Relaxed structures from a DFT study of atomic I adsorbed on Ni/Si-terminated NiSi(111) precovered with 10.4 O per nm²

They can include metastable forms and reference structures, such as a clean host or a free molecule. Learned potentials proposed many of the starting structures, and made any amorphous part.

A slab (INi56O16Si64), relaxed in rev-vdW-DF2 with the first 68 atoms held:
137
Lattice="12.7812 0 0 -2.3901 12.0786 0 0 0 25" pbc="T T F"
Si 12.391 1.375 6
Si 5.402 4.395 6
Si 11.195 7.415 6
Si 4.207 10.434 6
Ni 7.761 0.351 6.214
Ni 0.773 3.371 6.214
Ni 6.566 6.391 6.214
Ni -0.422 9.41 6.214
Si 2.795 2.331 6.349
Si 8.588 5.351 6.349
Si 1.6 8.37 6.349
Si 7.393 11.39 6.349
Si 8.068 2.721 6.425
Si 1.08 5.741 6.425
Si 6.873 8.76 6.425
Si -0.115 11.78 6.425
Ni 10.09 1.681 6.56
Ni 3.102 4.701 6.56
Ni 8.895 7.721 6.56
Ni 1.907 10.74 6.56
Si 5.46 0.657 6.774
Si 11.253 3.677 6.774
Si 4.265 6.697 6.774
Si 10.058 9.716 6.774
Ni 4.741 2.824 7.511
Ni 10.534 5.844 7.511
Ni 3.546 8.863 7.511
Ni 9.339 11.883 7.511
Ni 1.213 1.257 7.78
Ni 7.007 4.277 7.78
Ni 0.018 7.296 7.78
Ni 5.811 10.316 7.78
Si 7.483 0.404 8.517
Si 0.494 3.424 8.517
Si 6.288 6.443 8.517
Si -0.701 9.463 8.517
Ni 8.646 2.4 8.731
Ni 1.658 5.42 8.731
Ni 7.451 8.439 8.731
Ni 0.463 11.459 8.731
Si 10.668 1.36 8.866
Si 3.16 1.75 8.942
Si 3.68 4.379 8.866
Si 8.953 4.77 8.942
Si 9.473 7.399 8.866
Si 1.965 7.789 8.942
Si 2.485 10.419 8.866
Si 7.758 10.809 8.942
Ni 5.182 0.71 9.077
Ni 10.975 3.73 9.077
Ni 3.987 6.749 9.077
Ni 9.78 9.769 9.077
Si 6.345 2.706 9.291
Si -0.643 5.725 9.291
Si 5.15 8.745 9.291
Si -1.838 11.765 9.291
Ni -0.167 1.853 10.028
Ni 5.627 4.873 10.028
Ni -1.362 7.892 10.028
Ni 4.432 10.912 10.028
Ni 9.087 0.286 10.296
Ni 2.099 3.305 10.296
Ni 7.892 6.325 10.296
Ni 0.903 9.345 10.296
Si 8.368 2.453 11.033
Si 1.38 5.472 11.033
Si 7.173 8.492 11.033
Si 0.185 11.512 11.033
Ni 3.715 1.419 11.225
Ni 9.5 4.472 11.243
Ni 8.329 10.501 11.241
Si 5.742 0.406 11.421
Si 9.775 6.821 11.388
Ni 2.514 7.461 11.382
Si 2.869 9.831 11.394
Si 11.088 0.716 11.476
Ni 6.08 2.699 11.507
Si 11.415 3.3 11.47
Si 4.022 3.703 11.478
Ni -0.958 5.744 11.507
Si 4.58 6.419 11.515
Si 10.364 9.51 11.504
Ni -2.073 11.782 11.5
Ni 4.874 8.741 11.625
Si 6.075 10.755 11.706
Si 1.409 1.758 11.828
Si 7.308 4.73 11.774
Si 0.283 7.779 11.78
Ni 0.571 3.897 12.435
Ni 7.646 0.824 12.627
Ni 6.61 6.938 12.64
Ni -0.423 9.946 12.59
Ni 9.86 2.087 12.743
Ni 2.941 5.267 12.807
Ni 8.749 8.407 12.802
Ni 1.732 11.366 12.765
Ni 11.169 7.834 12.921
Ni 5.403 4.794 12.959
Ni 9.889 5.865 13.472
Ni 9.267 11.896 13.472
Si 3.294 1.188 13.588
Ni 3.351 9.539 13.569
Si -0.677 5.365 13.735
Ni 1.157 0.73 13.758
Ni 8.105 4.181 13.817
Ni 5.488 10.694 13.78
Si 3.556 11.756 13.939
Si 1.795 6.755 13.969
Si 5.267 8.284 13.978
Si 7.71 9.898 14.046
Si 10.289 3.746 14.159
Si 1.114 9.728 14.226
Si 9.329 0.443 14.271
O 3.916 2.486 14.371
Si 0.682 2.803 14.434
O 1.944 8.299 14.616
Si 3.216 3.975 14.673
O 0.375 6.245 14.693
Si 7.789 6.252 14.702
Si 9.763 7.987 14.748
Si -1.24 10.141 14.816
Si 7.178 1.712 14.891
O 6.372 9.257 14.894
O 7.995 11.334 14.945
O -2.072 11.543 14.862
O 6.911 3.262 14.996
Si 5.159 5.738 15.041
O 4.526 7.271 15.065
O 5.927 0.697 15.268
O 1.795 3.538 15.415
O 8.567 1.122 15.596
O 0.253 10.154 15.578
O 10.647 9.022 15.655
O 4.131 4.728 15.827
O 6.601 5.885 15.804
O 8.766 7.155 15.753
I 11.615 2.611 16.328

A slab (INi56O16Si64), relaxed in rev-vdW-DF2 with the first 68 atoms held:
137
Lattice="12.7812 0 0 -2.3901 12.0786 0 0 0 25" pbc="T T F"
Si 12.391 1.375 6
Si 5.402 4.395 6
Si 11.195 7.415 6
Si 4.207 10.434 6
Ni 7.761 0.351 6.214
Ni 0.773 3.371 6.214
Ni 6.566 6.391 6.214
Ni -0.422 9.41 6.214
Si 2.795 2.331 6.349
Si 8.588 5.351 6.349
Si 1.6 8.37 6.349
Si 7.393 11.39 6.349
Si 8.068 2.721 6.425
Si 1.08 5.741 6.425
Si 6.873 8.76 6.425
Si -0.115 11.78 6.425
Ni 10.09 1.681 6.56
Ni 3.102 4.701 6.56
Ni 8.895 7.721 6.56
Ni 1.907 10.74 6.56
Si 5.46 0.657 6.774
Si 11.253 3.677 6.774
Si 4.265 6.697 6.774
Si 10.058 9.716 6.774
Ni 4.741 2.824 7.511
Ni 10.534 5.844 7.511
Ni 3.546 8.863 7.511
Ni 9.339 11.883 7.511
Ni 1.213 1.257 7.78
Ni 7.007 4.277 7.78
Ni 0.018 7.296 7.78
Ni 5.811 10.316 7.78
Si 7.483 0.404 8.517
Si 0.494 3.424 8.517
Si 6.288 6.443 8.517
Si -0.701 9.463 8.517
Ni 8.646 2.4 8.731
Ni 1.658 5.42 8.731
Ni 7.451 8.439 8.731
Ni 0.463 11.459 8.731
Si 10.668 1.36 8.866
Si 3.16 1.75 8.942
Si 3.68 4.379 8.866
Si 8.953 4.77 8.942
Si 9.473 7.399 8.866
Si 1.965 7.789 8.942
Si 2.485 10.419 8.866
Si 7.758 10.809 8.942
Ni 5.182 0.71 9.077
Ni 10.975 3.73 9.077
Ni 3.987 6.749 9.077
Ni 9.78 9.769 9.077
Si 6.345 2.706 9.291
Si -0.643 5.725 9.291
Si 5.15 8.745 9.291
Si -1.838 11.765 9.291
Ni -0.167 1.853 10.028
Ni 5.627 4.873 10.028
Ni -1.362 7.892 10.028
Ni 4.432 10.912 10.028
Ni 9.087 0.286 10.296
Ni 2.099 3.305 10.296
Ni 7.892 6.325 10.296
Ni 0.903 9.345 10.296
Si 8.368 2.453 11.033
Si 1.38 5.472 11.033
Si 7.173 8.492 11.033
Si 0.185 11.512 11.033
Ni 2.559 7.444 11.227
Si 11.063 0.786 11.309
Ni 3.704 1.462 11.298
Ni 9.499 4.455 11.336
Ni 8.347 10.501 11.25
Si 5.679 0.348 11.431
Si 4.046 3.831 11.389
Si 10.366 9.464 11.402
Si 11.524 3.444 11.512
Ni -0.931 5.745 11.504
Si 9.868 6.774 11.507
Ni 4.851 8.723 11.517
Si 2.848 9.79 11.5
Ni 6.093 2.704 11.606
Si 4.559 6.377 11.575
Ni -2.105 11.772 11.558
Si 0.272 7.704 11.735
Si 6.017 10.736 11.734
Si 7.21 4.773 11.758
Si 1.465 1.756 11.871
Ni 0.731 3.949 12.524
Ni -0.434 9.811 12.507
Ni 7.621 0.817 12.59
Ni 6.505 6.982 12.57
Ni 9.849 2.194 12.732
Ni 8.808 8.287 12.808
Ni 2.9 5.297 12.871
Ni 1.699 11.346 12.859
Ni 12.349 1.946 13.031
Ni 8.809 12.077 13.359
Ni 4.516 3.391 13.471
Si 7.603 9.993 13.481
Si 2.201 7.356 13.57
Si 2.781 0.875 13.807
Si 8.817 3.977 13.816
Ni 6.439 4.863 13.798
Ni 3.323 9.368 13.757
Ni 10.439 6.782 13.931
Ni -0.115 7.644 13.944
Si 10.681 9.067 13.933
Ni 5.356 10.705 13.864
Si 6.403 2.376 14.003
Si 3.517 11.897 14.019
Si 1.135 9.571 14.217
Si 9.105 0.479 14.348
Si 8.026 6.677 14.264
Si -0.336 4.303 14.543
O 3.072 2.334 14.581
O -0.751 5.913 14.577
Si 2.329 3.858 14.717
Si 4.358 5.308 14.748
O 9.105 5.42 14.713
Si 5.771 7.669 14.704
O 7.573 3.324 14.785
O 5.02 9.121 14.803
O 7.73 11.128 14.751
Si -2.26 11.907 14.819
O 1.725 0.168 14.854
O 5.881 1.157 15.038
Si 11.117 1.819 15.126
O 10.448 10.249 15.092
O 11.212 3.463 15.32
O 4.702 6.717 15.507
O 7.241 7.465 15.513
O 0.921 3.934 15.552
O 9.584 1.392 15.658
O 3.364 4.561 15.828
O 12.217 0.86 15.945
I 0.805 9.508 16.672

A slab (INi56O16Si64), relaxed in rev-vdW-DF2 with the first 68 atoms held:
137
Lattice="12.7812 0 0 -2.3901 12.0786 0 0 0 25" pbc="T T F"
Si 12.391 1.375 6
Si 5.402 4.395 6
Si 11.195 7.415 6
Si 4.207 10.434 6
Ni 7.761 0.351 6.214
Ni 0.773 3.371 6.214
Ni 6.566 6.391 6.214
Ni -0.422 9.41 6.214
Si 2.795 2.331 6.349
Si 8.588 5.351 6.349
Si 1.6 8.37 6.349
Si 7.393 11.39 6.349
Si 8.068 2.721 6.425
Si 1.08 5.741 6.425
Si 6.873 8.76 6.425
Si -0.115 11.78 6.425
Ni 10.09 1.681 6.56
Ni 3.102 4.701 6.56
Ni 8.895 7.721 6.56
Ni 1.907 10.74 6.56
Si 5.46 0.657 6.774
Si 11.253 3.677 6.774
Si 4.265 6.697 6.774
Si 10.058 9.716 6.774
Ni 4.741 2.824 7.511
Ni 10.534 5.844 7.511
Ni 3.546 8.863 7.511
Ni 9.339 11.883 7.511
Ni 1.213 1.257 7.78
Ni 7.007 4.277 7.78
Ni 0.018 7.296 7.78
Ni 5.811 10.316 7.78
Si 7.483 0.404 8.517
Si 0.494 3.424 8.517
Si 6.288 6.443 8.517
Si -0.701 9.463 8.517
Ni 8.646 2.4 8.731
Ni 1.658 5.42 8.731
Ni 7.451 8.439 8.731
Ni 0.463 11.459 8.731
Si 10.668 1.36 8.866
Si 3.16 1.75 8.942
Si 3.68 4.379 8.866
Si 8.953 4.77 8.942
Si 9.473 7.399 8.866
Si 1.965 7.789 8.942
Si 2.485 10.419 8.866
Si 7.758 10.809 8.942
Ni 5.182 0.71 9.077
Ni 10.975 3.73 9.077
Ni 3.987 6.749 9.077
Ni 9.78 9.769 9.077
Si 6.345 2.706 9.291
Si -0.643 5.725 9.291
Si 5.15 8.745 9.291
Si -1.838 11.765 9.291
Ni -0.167 1.853 10.028
Ni 5.627 4.873 10.028
Ni -1.362 7.892 10.028
Ni 4.432 10.912 10.028
Ni 9.087 0.286 10.296
Ni 2.099 3.305 10.296
Ni 7.892 6.325 10.296
Ni 0.903 9.345 10.296
Si 8.368 2.453 11.033
Si 1.38 5.472 11.033
Si 7.173 8.492 11.033
Si 0.185 11.512 11.033
Ni 8.33 10.505 11.132
Ni 3.683 1.42 11.344
Ni 2.5 7.46 11.305
Si 5.741 0.398 11.364
Si 11.038 0.752 11.362
Si 4.086 3.763 11.409
Ni 9.456 4.526 11.446
Si 10.33 9.505 11.397
Si 2.858 9.841 11.407
Ni 6.099 2.682 11.491
Si 11.509 3.424 11.537
Si 4.588 6.397 11.479
Si 9.78 6.901 11.466
Ni -0.915 5.789 11.629
Ni 4.877 8.735 11.635
Ni -2.091 11.827 11.604
Si 6.09 10.674 11.747
Si 0.202 7.832 11.789
Si 1.441 1.801 11.867
Si 6.978 4.776 11.999
Ni 7.738 0.667 12.36
Ni -0.485 9.995 12.52
Ni 0.757 3.921 12.63
Ni 6.539 6.996 12.631
Ni 9.879 2.175 12.658
Ni 2.986 5.286 12.754
Ni 8.684 8.614 12.877
Ni 1.868 11.408 12.851
Ni 12.258 1.597 13.128
Ni 7.607 11.755 13.136
Ni 4.925 3.614 13.481
Si 8.89 4.465 13.628
Ni 10.49 6.872 13.586
Ni 3.266 9.305 13.571
Si 2.166 7.297 13.677
Si 3.122 0.974 13.762
Si 6.1 0.07 13.885
Si -0.419 5.604 13.943
Si 10.614 9.162 13.936
Ni 5.361 10.728 13.912
Ni -0.234 8.087 14.002
Si -1.901 11.891 13.982
Si 5.085 8.07 14.093
O 8.883 2.932 14.296
Ni 6.73 5.028 14.274
Si 1.192 9.785 14.273
Si 8.125 6.98 14.43
O 3.469 2.423 14.503
Si 4.24 5.449 14.641
O 0.878 6.555 14.626
O 1.883 0.358 14.687
O 6.302 1.522 14.699
Si -0.195 3.068 14.682
Si 2.359 3.706 14.692
O 9.245 5.699 14.763
O 10.388 10.562 14.863
O 5.976 9.191 14.979
Si 7.659 9.46 14.986
O 11.768 4.48 15.05
Si 6.805 12.036 15.16
Si 7.6 2.392 15.293
O 4.794 6.872 15.255
O 1.146 3.099 15.652
O 3.213 4.729 15.719
O 6.973 3.788 15.766
O 8.112 8.019 15.752
O 8.511 1.18 16.043
O 7.624 10.835 15.991
I 0.952 9.983 16.73

A slab (Ni56O16Si64), relaxed in rev-vdW-DF2 with the first 68 atoms held:
136
Lattice="12.7812 0 0 -2.3901 12.0786 0 0 0 25" pbc="T T F"
Si 12.391 1.375 6
Si 5.402 4.395 6
Si 11.195 7.415 6
Si 4.207 10.434 6
Ni 7.761 0.351 6.214
Ni 0.773 3.371 6.214
Ni 6.566 6.391 6.214
Ni -0.422 9.41 6.214
Si 2.795 2.331 6.349
Si 8.588 5.351 6.349
Si 1.6 8.37 6.349
Si 7.393 11.39 6.349
Si 8.068 2.721 6.425
Si 1.08 5.741 6.425
Si 6.873 8.76 6.425
Si -0.115 11.78 6.425
Ni 10.09 1.681 6.56
Ni 3.102 4.701 6.56
Ni 8.895 7.721 6.56
Ni 1.907 10.74 6.56
Si 5.46 0.657 6.774
Si 11.253 3.677 6.774
Si 4.265 6.697 6.774
Si 10.058 9.716 6.774
Ni 4.741 2.824 7.511
Ni 10.534 5.844 7.511
Ni 3.546 8.863 7.511
Ni 9.339 11.883 7.511
Ni 1.213 1.257 7.78
Ni 7.007 4.277 7.78
Ni 0.018 7.296 7.78
Ni 5.811 10.316 7.78
Si 7.483 0.404 8.517
Si 0.494 3.424 8.517
Si 6.288 6.443 8.517
Si -0.701 9.463 8.517
Ni 8.646 2.4 8.731
Ni 1.658 5.42 8.731
Ni 7.451 8.439 8.731
Ni 0.463 11.459 8.731
Si 10.668 1.36 8.866
Si 3.16 1.75 8.942
Si 3.68 4.379 8.866
Si 8.953 4.77 8.942
Si 9.473 7.399 8.866
Si 1.965 7.789 8.942
Si 2.485 10.419 8.866
Si 7.758 10.809 8.942
Ni 5.182 0.71 9.077
Ni 10.975 3.73 9.077
Ni 3.987 6.749 9.077
Ni 9.78 9.769 9.077
Si 6.345 2.706 9.291
Si -0.643 5.725 9.291
Si 5.15 8.745 9.291
Si -1.838 11.765 9.291
Ni -0.167 1.853 10.028
Ni 5.627 4.873 10.028
Ni -1.362 7.892 10.028
Ni 4.432 10.912 10.028
Ni 9.087 0.286 10.296
Ni 2.099 3.305 10.296
Ni 7.892 6.325 10.296
Ni 0.903 9.345 10.296
Si 8.368 2.453 11.033
Si 1.38 5.472 11.033
Si 7.173 8.492 11.033
Si 0.185 11.512 11.033
Ni 3.71 1.42 11.247
Ni 9.491 4.431 11.199
Ni 8.318 10.514 11.232
Si 5.774 0.435 11.429
Si 11.431 3.303 11.442
Ni 2.495 7.471 11.403
Si 2.864 9.854 11.408
Si 11.069 0.719 11.501
Ni 6.092 2.726 11.523
Si 4.009 3.694 11.475
Ni -0.948 5.738 11.486
Si 4.553 6.442 11.481
Si 9.729 6.731 11.479
Si 10.36 9.501 11.488
Ni -2.07 11.778 11.491
Ni 4.873 8.765 11.626
Si 6.065 10.785 11.721
Si 7.297 4.782 11.78
Si 0.27 7.791 11.78
Si 1.368 1.783 11.878
Ni 0.552 3.922 12.445
Ni 6.575 6.957 12.586
Ni -0.426 9.91 12.591
Ni 7.694 0.904 12.677
Ni 9.913 2.139 12.792
Ni 2.932 5.271 12.794
Ni 8.733 8.451 12.762
Ni 1.736 11.394 12.798
Ni 5.368 4.818 12.902
Ni 11.123 7.726 12.907
Ni 9.302 11.781 13.442
Ni 10.077 5.397 13.466
Si 3.315 1.215 13.591
Ni 8.103 3.84 13.576
Ni 3.387 9.618 13.583
Si -0.546 5.58 13.731
Ni 1.231 0.574 13.754
Ni 5.515 10.75 13.803
Si 1.928 6.85 13.945
Si 5.26 8.312 13.966
Si 3.586 11.836 13.95
Si 11.244 3.372 14.119
Si 7.71 9.891 14.05
Si 1.112 9.756 14.24
Si 9.409 0.445 14.298
O 3.861 2.521 14.406
Si 0.653 2.604 14.406
Si 7.733 5.976 14.463
O 2.043 8.387 14.606
Si 3.096 3.987 14.674
O 0.529 6.353 14.722
Si 9.722 7.879 14.652
Si -1.275 9.98 14.832
O -2.068 11.398 14.841
O 6.375 9.251 14.895
Si 7.304 1.738 14.983
Si 5.079 5.725 14.985
O 4.513 7.281 15.04
O 8.043 11.303 14.96
O 7.136 3.299 15.147
O 5.988 0.78 15.282
O 1.661 3.507 15.372
O 8.891 6.734 15.469
O 6.574 5.808 15.645
O 10.582 8.858 15.649
O 0.208 10.027 15.603
O 8.667 1.07 15.657
O 4.026 4.763 15.807
